Computed values

Co1 Cu1 Ni1 (P3m1, No. 156), (11-20) surface, film 4.9 angstroms in thickness | GGA-PBEsol | D(E) averaged from about 0.2 eV below to about 0.2 eV above EF 1.143 states/eV per atom | spin polarisation near the Fermi level -69.81 % | largest atomic spin magnetic moment 1.865 μ_B
TiAl, (110) film, about 10 Å thick ({100} on the underlying cubic axes) | LDA+SOC | D(E) averaged from about 0.2 eV below to about 0.2 eV above EF 0.920 states/eV per atom
Pb1 Si2 (P3m1, No. 156) | GGA-PBE | D(E) averaged from about 0.2 eV below to about 0.2 eV above EF 0.096 states/eV per atom
hcp copper | DFT-LDA | D(E) averaged from about 0.2 eV below to about 0.2 eV above EF 0.304 states/eV per atom
Al2 Th1 (P6/mmm, No. 191), (11-20) surface, film 8.8 angstroms in thickness | r2SCAN+rVV10 | D(E) averaged from about 0.2 eV below to about 0.2 eV above EF 0.744 states/eV per atom
As1 La1 Mn1 (P4/nmm, No. 129), (100) surface, film 10.0 angstroms in thickness | DFT-LDA | D(E) averaged from about 0.2 eV below to about 0.2 eV above EF 0.994 states/eV per atom | spin polarisation near the Fermi level -21.71 % | largest atomic spin magnetic moment 2.193 μ_B
CrB-type nickel monoboride | GGA-PBE | D(E) averaged from about 0.2 eV below to about 0.2 eV above EF 0.285 states/eV per atom | mean Fermi velocity ⟨vF⟩ 4.779 10⁵ m/s
Ca1 Li1 Mg2 (P4/mmm, No. 123) | GGA-PBE (remark: doubtful) | D(E) averaged from about 0.2 eV below to about 0.2 eV above EF 0.561 states/eV per atom
Co2 Pd1 Pt1 (Pmmm, No. 47), (110) surface, film 4.4 angstroms in thickness | GGA-PBE | D(E) averaged from about 0.2 eV below to about 0.2 eV above EF 1.329 states/eV per atom | spin polarisation near the Fermi level -77.16 % | largest atomic spin magnetic moment 2.011 μ_B
FeCoB2 (Pmc21) | GGA-PBE | D(E) averaged from about 0.2 eV below to about 0.2 eV above EF 0.548 states/eV per atom | spin polarisation near the Fermi level -62.94 % | largest atomic spin magnetic moment 1.125 μ_B
Mo1 N2 Ti1 (P-6m2, No. 187), (11-20) surface, film 8.6 angstroms in thickness | r2SCAN+rVV10 | D(E) averaged from about 0.2 eV below to about 0.2 eV above EF 0.512 states/eV per atom
δ′-dititanium nitride, (110) surface, film 4.4 angstroms in thickness | GGA-PBEsol | D(E) averaged from about 0.2 eV below to about 0.2 eV above EF 1.248 states/eV per atom
iron monoaluminide, (110) thin film, t ≈ 8 Å, outermost Al atoms replaced with V | GGA-PBE (remark: doubtful) | D(E) averaged from about 0.2 eV below to about 0.2 eV above EF 0.871 states/eV per atom | spin polarisation near the Fermi level -11.08 % | largest atomic spin magnetic moment 1.763 μ_B
indium metal (I-43d, No. 220), (001) surface, film 9.0 angstroms in thickness | r²SCAN (remark: doubtful) | D(E) averaged from about 0.2 eV below to about 0.2 eV above EF 0.408 states/eV per atom
Ni2Ga3 (P-3m1) | GGA-PBE | D(E) averaged from about 0.2 eV below to about 0.2 eV above EF 0.288 states/eV per atom
ZrTiS2Se2 (Pm), sheet, 1 layer | PBE+D3(BJ) (remark: doubtful) | D(E) averaged from about 0.2 eV below to about 0.2 eV above EF 0.121 states/eV per atom
α-argentic fluoride, two-dimensional crystal, 2 ML | r2SCAN+D3(BJ) (remark: doubtful) | D(E) averaged from about 0.2 eV below to about 0.2 eV above EF 0.591 states/eV per atom
TiMoC2 (R-3m), (11-20) surface, 6.1 Å film | r²SCAN | D(E) averaged from about 0.2 eV below to about 0.2 eV above EF 0.490 states/eV per atom
PtSn4 (Ccce), (110) surface, 11.2 Å film | r2SCAN+rVV10 | D(E) averaged from about 0.2 eV below to about 0.2 eV above EF 0.379 states/eV per atom
Ta4N5 (I4/m), (001) surface, 8.5 Å film | r²SCAN | D(E) averaged from about 0.2 eV below to about 0.2 eV above EF 0.238 states/eV per atom
α-titanium (P6_3/mmc, No. 194), (0001) surface, film 11.6 angstroms in thickness | GGA-PBE | D(E) averaged from about 0.2 eV below to about 0.2 eV above EF 1.507 states/eV per atom
B1 hafnium(III) nitride | GGA-PBE | D(E) averaged from about 0.2 eV below to about 0.2 eV above EF 0.302 states/eV per atom | mean Fermi velocity ⟨vF⟩ 10.93 10⁵ m/s
β-tin elemental silicon (I4_1/amd, No. 141), (001) surface, film 22.4 angstroms in thickness | revPBE | D(E) averaged from about 0.2 eV below to about 0.2 eV above EF 0.371 states/eV per atom
1T-titanium(IV) selenide, two-dimensional crystal, 2 ML | optB88-vdW | D(E) averaged from about 0.2 eV below to about 0.2 eV above EF 0.259 states/eV per atom
D023 ZrAl3 (I4/mmm), (100) surface, 4.0 Å film | r²SCAN | D(E) averaged from about 0.2 eV below to about 0.2 eV above EF 0.588 states/eV per atom
Ge4 Mo1 V1 (P2_1/m, No. 11), (100) surface, film 12.6 angstroms in thickness | GGA-PBE | D(E) averaged from about 0.2 eV below to about 0.2 eV above EF 0.721 states/eV per atom
Na2 Zn1 (I4/mcm, No. 140), (101) surface, film 4.5 angstroms in thickness | PBE+D3(BJ) | D(E) averaged from about 0.2 eV below to about 0.2 eV above EF 0.440 states/eV per atom
Co1 Fe2 Pd1 (P4/mmm, No. 123), (110) surface, film 7.8 angstroms in thickness | DFT-LDA | D(E) averaged from about 0.2 eV below to about 0.2 eV above EF 0.905 states/eV per atom | spin polarisation near the Fermi level -62.52 % | largest atomic spin magnetic moment 3.006 μ_B
rock salt thorium nitride (Fm-3m, No. 225) | r²SCAN | D(E) averaged from about 0.2 eV below to about 0.2 eV above EF 0.470 states/eV per atom | mean Fermi velocity ⟨vF⟩ 7.360 10⁵ m/s
AuSb2 (Pa-3), (001) surface, 10.0 Å film | GGA-PBEsol | D(E) averaged from about 0.2 eV below to about 0.2 eV above EF 0.365 states/eV per atom
CoNi2 (P-3m1), (0001) surface, 6.0 Å film | r²SCAN | D(E) averaged from about 0.2 eV below to about 0.2 eV above EF 0.876 states/eV per atom | spin polarisation near the Fermi level -67.70 % | largest atomic spin magnetic moment 1.903 μ_B
molybdenum diphosphide (Cmc2_1, No. 36) | GGA-PBEsol | D(E) averaged from about 0.2 eV below to about 0.2 eV above EF 0.164 states/eV per atom